1. amorphous oxide of In and Zn in the atomic ratio 2:1, O atom (neighbours Zn at 1.98 Å (which has 3 O), Zn at 2.09 Å (5 O), In at 2.20 Å (6 O), In at 2.23 Å (5 O); 2.45 Å from the defect) at an O vacancy (charge 0; the missing O was bonded to 3 In and 1 Zn; nearest metals In at 1.7 Å, Zn at 1.8 Å, In at 2.2 Å, In at 3.0 Å and In at 3.3 Å): LAK ΔSCF on r2SCAN geometries (remark: not checked against measurements; a learned potential made the glass; it may ionize in a larger cell) O 1s XPS binding energy shift vs. the mean over O atoms in the defect-free film -0.20 eV
2. a 6-atom Pd cluster on W(110), unreacted with the surface: r2SCAN+rVV10 (remark: this method missed its lab check) energy of the heaped or upright form less the flat-lying form 1.95 eV
3. the gas-phase reaction SiHMe3 + HF → SiHMe2F + CH4: PBE0-D3(BJ) magnitude of the imaginary frequency at the transition state 891 1/cm, length of the F-H bond being cleaved at the first-order saddle point 1.230 Å, length of the Si-C bond being cleaved at the first-order saddle point 2.169 Å, r‡(C···H), forming 1.295 Å, r‡(Si···F), forming 2.013 Å
4. amorphous In-Ga-Zn-O (In:Ga:Zn = 1:3:6), O atom (neighbours Ga at 1.80 Å (which has 4 O), Ga at 1.85 Å (4 O), Zn at 2.06 Å (4 O); 3.22 Å from the defect) at an O vacancy (charge +2; the missing O was bonded to 2 Ga and 1 Zn; nearest metals Ga at 1.8 Å, Zn at 2.0 Å, Ga at 2.7 Å, Zn at 3.0 Å and Zn at 3.5 Å): HSE06 on r2SCAN geometries (remark: such values missed their lab check; a learned potential made the glass; includes a lasting rearrangement of the glass; the sign means little, as η is near 1) ¹⁷O quadrupolar coupling constant C_Q 5.51 MHz, electric field gradient asymmetry parameter 0.93
5. the first transition state in the aqueous cleavage of the B-N bond of B(NH2)(OH)-NHB(NH2)2 (a cluster model of boron nitride) by acid hydrolysis with H3O⁺, 3 further explicit waters, etchant at 1 mol/L, associative path; at this point: B-O forms: ωB97M-V/SMD//B3LYP-D4 B(central)–N(leaving) Wiberg index 1.03, IAO atomic charge at the B centre 0.86 e, IAO charge on the leaving N -0.85 e, Wiberg bond order (WBO) of the forming boron–oxygen bond 0.25
6. Al$_2$O$_3$ on the cation-terminated In$_{0.5}$Ga$_{0.5}$As(001) surface, O vacancy (charge +2; 4.5 Å into the amorphous Al2O3 from the interface; nearest its centre are O at 1.6 Å, Al at 2.1 Å and Al at 2.2 Å) in a stack: PBEsol on HSE06 geometries (remark: atoms' shifts narrowly missed their lab check; one small model of the interface; the alloy is an ordered stand-in) defect-induced O 1s core-level binding energy shift (initial-state approximation, single atom at 3.1 Å from the defect centre, lower-valued of 2 groups there) 0.80 eV, change in O 1s binding energy on introducing the defect (initial-state model, single atom, higher in value of 2 kinds of site 3.1 Å from the defect centre) 0.94 eV, initial-state O 1s binding energy shift due to the defect, for a single atom 3.2 Å from the defect centre 0.72 eV, initial-state Al 2p binding energy shift due to the defect, for a single atom 3.3 Å from the defect centre 0.74 eV, initial-state O 1s binding energy shift due to the defect, for a single atom 3.3 Å from the defect centre 0.40 eV
7. B4 zinc monoxide, point defect Cu$_\text{Zn}$, lowest-energy configuration for each charge state: DD-r2SCAN (remark: not checked against measurements) defect relaxation volume for q = 0 -0.1 Å³, slope of the defect formation energy versus biaxial strain in the (001) plane (tensile positive) for charge state 0 -17 meV/%, strain derivative of the defect formation energy under uniaxial tension along [100], charge state 0 -5 meV/%
8. clean (111) surface of iridium, surface Ir atom (bonded to 9 Ir, and to Cl and Zr of the adsorbate; 0.1 Å above the adsorbate-free surface's top heavy atom) beside intact adsorbed ZrCl4, θ = 0.98 nm⁻²: PBEsol ΔSCF on r2SCAN+rVV10 geometries (remark: its lab check passed, but had no case like this) Fermi-referenced Ir 4f7/2 XPS binding energy calibrated to a single measured peak 60.54 eV, Ir 4f7/2 binding energy shift relative to the substrate peak -0.27 eV
9. gas-phase TaF$_2$⁺ production via e⁻ + TaF$_2$(OH) → TaF$_2$⁺ + OH + 2e⁻: PBE0-D3(BJ)//ωB97X-D3(BJ) (remark: not checked against measurements) reaction threshold energy from thermochemistry at 0 K 13.42 eV
10. 1T-hafnium(IV) sulfide in P-3m1, point defect O$_\text{i}$: r2SCAN+rVV10 with HSE06 band edges (remark: a further charge may be stable; a lower state may be missing) highest stable defect charge state 0.00 e, lowest stable charge state -2 e
11. amorphous HfO$_2$ sandwiched between TiN(111) electrodes, with extra oxygen at an areal density of 5.2 atoms/nm², interface number 1: GGA-PBEsol (remark: one small model of the interface; the same calculation in HSE06 failed its lab check) electron Schottky barrier height at the metal/oxide interface 0.34 eV
12. (CF$_3$)$_2$CFC(O)CF$_2$⁺ + F + 2e⁻ channel in electron ionization of gaseous C$_5$F$_{10}$O, parent molecule: perfluoro(3-methyl-2-butanone): B2GP-PLYP-D3(BJ)//ωB97X-D3(BJ) (remark: this method's mean absolute error is over its lab check's limit) reaction threshold energy from thermochemistry at 0 K 14.03 eV